DFT (PBEsol) predicts that Pd7Sn8 (space group P2/m) has a cell volume per atom of 19.6 A^3/atom.
r²SCAN+rVV10 gives Ge2SbPTe6 (space group Pm) a cell volume per atom of 28.6 A^3/atom.
r2SCAN meta-GGA predicts that Ta2AuAl (space group P4mm) has a cell volume per atom of 17.0 A^3/atom.
r2SCAN meta-GGA predicts that Ac2O2BrCl (space group No. 99) has a cell volume per atom of 22.6 A^3/atom.
HSE06 hybrid DFT predicts that ScSbO4 (space group No. 65) has a cell volume per atom of 11.8 A^3/atom.
PET-OMat-S (machine-learned potential) gives IrRh2Ni2Al5 (space group No. 160) a cell volume per atom of 13.1 A^3/atom.
WC predicts that K2NaYCl6 (space group R-3) has a cell volume per atom of 28.5 A^3/atom.
r²SCAN+D3(BJ) gives HfZrTaS6 (space group No. 8) a cell volume per atom of 21.3 A^3/atom.
SevenNet-0 (machine-learned potential) gives Fe2Si (space group No. 123) a cell volume per atom of 10.8 A^3/atom.
SevenNet-0 (machine-learned potential) gives Ba3Ta2CrO9 (space group No. 164) a cell volume per atom of 14.4 A^3/atom.
SevenNet-0 (machine-learned potential) gives CuAl4 (space group R-3m) (remark: doubtful: it relaxed to a cell whose proportions differ from the given one's by over 8%) a cell volume per atom of 15.5 A^3/atom.
EAM (force field) predicts that Ta8Pt (space group No. 139) has a cell volume per atom of 17.9 A^3/atom.
DFT (PBEsol) gives NaAgF2 (space group No. 12) a cell volume per atom of 15.1 A^3/atom.
PET-MAD-S 1.6 (machine-learned potential) gives Sc2Ni2In (space group P4/mbm) a cell volume per atom of 16.9 A^3/atom.
SevenNet-0 (machine-learned potential) predicts that AuCuSi (space group No. 216) has a cell volume per atom of 16.0 A^3/atom.
EAM (force field) predicts that TaNi (space group P4/nmm) has a cell volume per atom of 14.2 A^3/atom.
HSE06 hybrid DFT predicts that Fe4As4TeSe3 (space group P1) has a cell volume per atom of 16.1 A^3/atom.
r2SCAN meta-GGA gives IrB2 (space group No. 59) a cell volume per atom of 9.6 A^3/atom.
vdW-DF3-opt2 gives AuPO4 (space group No. 82) a cell volume per atom of 12.5 A^3/atom.
DFT (PBEsol) gives BaCaSr2Zn2Bi4 (space group Cm) a cell volume per atom of 32.7 A^3/atom.
r2SCAN meta-GGA gives Au2Cu2SnSb (space group No. 107) a cell volume per atom of 18.4 A^3/atom.
r2SCAN meta-GGA predicts that UNi3Pt2 (space group Imm2) has a cell volume per atom of 14.7 A^3/atom.
DFT (PBEsol) predicts that TiPd2 (space group No. 139) (remark: doubtful: it relaxed to a cell whose proportions differ from the given one's by over 8%) has a cell volume per atom of 14.9 A^3/atom.
r²SCAN+rVV10 gives InGa5Al2As8 (space group No. 5) a cell volume per atom of 23.2 A^3/atom.